Computed values

Within the Bethe-Salpeter equation (on r²SCAN's bands, from G0W0's gap), NaScO2 (space group Cmme) (gap: G0W0) is found to have a theoretical photon energy of the first bright exciton (counted from G0W0's gap) of 5.98 eV.

InOCl (space group Pmmn) (gap: G0W0) was studied in the Bethe-Salpeter equation (on r²SCAN's bands, from G0W0's gap), where its theoretical photon energy of the first bright exciton (counted from G0W0's gap) equals 4.38 eV.

alpha-AlAsO4 (gap: G0W0) was studied in the Bethe-Salpeter equation (on r²SCAN's bands, from G0W0's gap), where its theoretical photon energy of the first bright exciton (counted from G0W0's gap) equals 7.20 eV.

Li4TiO4 (space group Cmcm) (gap: G0W0) was studied in the Bethe-Salpeter equation (on r²SCAN's bands, from G0W0's gap), where its theoretical photon energy of the first bright exciton (counted from G0W0's gap) equals 5.90 eV.

P4O7S (space group Pmc2_1) (gap: G0W0) was studied in the Bethe-Salpeter equation (on r²SCAN's bands, from G0W0's gap), where its theoretical photon energy of the first bright exciton (counted from G0W0's gap) equals 5.39 eV.

Within the Bethe-Salpeter equation (on r²SCAN's bands, from G0W0's gap), KAgV2O6 (space group C2/c) is found to have a theoretical photon energy of the first bright exciton (counted from G0W0's gap) of 2.70 eV.

K2Si2O5 (space group Cc) (gap: G0W0) was studied in the Bethe-Salpeter equation (on r²SCAN's bands, from G0W0's gap), where its theoretical photon energy of the first bright exciton (counted from G0W0's gap) equals 6.81 eV.

Within the Bethe-Salpeter equation (on r²SCAN's bands, from G0W0's gap), RbLiGeO3 (space group P2_1) (gap: G0W0) is found to have a theoretical photon energy of the first bright exciton (counted from G0W0's gap) of 5.43 eV.

RbClO4 (space group F-43m) (gap: G0W0) was studied in the Bethe-Salpeter equation (on r²SCAN's bands, from G0W0's gap), where its theoretical photon energy of the first bright exciton (counted from G0W0's gap) equals 8.17 eV.

Within the Bethe-Salpeter equation (on r²SCAN's bands, from G0W0's gap), CsTaB6O12 (space group R-3c) (gap: G0W0) is found to have a theoretical photon energy of the first bright exciton (counted from G0W0's gap) of 5.81 eV.

Li3NbO4 (space group P-1) (gap: G0W0) was studied in the Bethe-Salpeter equation (on r²SCAN's bands, from G0W0's gap), where its theoretical photon energy of the first bright exciton (counted from G0W0's gap) equals 5.57 eV.